With DFT (r2SCAN), we obtain for a 2D form of SSeSnZn (remark: doubtful) an EA of 3.82 eV.
With PET-OMAD-S (machine-learned potential), we obtain for BCuTi (Cmcm) a volume per atom of 10.6 Å³ per atom.
Calculations on the (100) face of ordered In0.4Ga0.6P0.2As0.8 (Imm2) (8.2 Å thick film) with PET-OMat-S+D3(BJ) (machine-learned potential) yield a specific surface energy of 0.73 J/m^2.
With DFT-PBEsol, we obtain for a neutral Al vacancy (site 1 of 3) in Al6GaN8Y (P-42m) (32-atom host supercell, chemical potentials taken from the elemental phases) (remark: doubtful: the cell, or its vacuum, may be too small for this result) a defect formation energy of 7.42 eV.
Calculations on Zr replacing Ta in Heusler Co2GaTa (site fraction 1/8) with DFT-PBEsol (remark: doubtful: the smearing may have much effect on the result) yield a total spin magnetic moment of the cell of 14.74 μB and a max. atomic spin moment m_s of 0.959 μB.
With DFT (r2SCAN), we obtain for a neutral Ge vacancy (site 1 of 2) in Ge2Sr (R-3m) (24-atom simulation cell) a mean radial displacement of the defect's first coordination shell (positive outward) of 0.062 Å and a displacement d_max of the most displaced host atom of 0.188 Å.
Calculations on CaFeMnSi2 (I-4m2) with DFT-PBEsol yield a near-Fermi-level density of states (DOS, window half-width ≈ 0.4 eV) of 0.632 states/eV per atom, a spin polarization P close to the Fermi level of -29.23 % and a max. atomic spin moment m_s of 1.961 μB.
Calculations on As substituting for Sb in KBi2SbO6 (R3) (1 in 4) with hybrid DFT (HSE06) (remark: doubtful: the cells may differ in a second way, such as a distortion that only some of them made, so their differences needn't come from the stated change) yield a lattice parameter a of 5.944 Å, a c lattice constant of 15.81 Å and a volume change per atom of 2.054 %.
With TM, we obtain for AgAlSe4Zn2 (I-42m) a theoretical band gap of 1.32 eV.
With SevenNet-0 (machine-learned potential), we obtain for ordered K2.5Rb1.5ThSe4 (P1) a ΔH_mix relative to K4ThSe4 (C2/m) and Rb4ThSe4 (C2/m) of 2.739 meV atom⁻¹.
Calculations on the (001) face of B3Nb2 (Cmcm) (7.8 Å thick film) with DFT-PBEsol yield a vacuum work function of 4.20 eV.
With DFT-PBEsol, we obtain for Na5O6Pu (C2/m) a lattice parameter a of 5.786 Å, a lattice parameter b of 9.939 Å and a c lattice constant of 5.715 Å.
Calculations on Ta replacing Nb in Mo5Nb (C2/m) (site fraction 1/6) with DFT (r2SCAN) yield a lattice parameter a of 9.506 Å, a lattice parameter b of 4.496 Å, a c lattice constant of 5.484 Å, an average of the 8 shortest interatomic distances from the doping site of 2.759 Å and a volume change per atom of 0.007 %.
Calculations on a (110) slab of CuTa2W (thickness ~9 Å, Rh replacing the outermost Cu atoms) with DFT (LDA) yield a near-Fermi-level density of states (DOS, window half-width ≈ 0.2 eV) of 0.773 states/eV per atom.
Calculations on Bi replacing Se in Cl2Ni3O10Se4 (C2/m) (site fraction 1/8) with r²SCAN+rVV10 (remark: not the ground state) yield a total spin magnetic moment of the cell of 11 μB and a max. atomic spin moment m_s of 1.655 μB.
With DFT (r2SCAN), we obtain for the (100) face of TaTi (P4/nmm) (14.7 Å thick film) a specific surface energy of 2.12 J/m^2.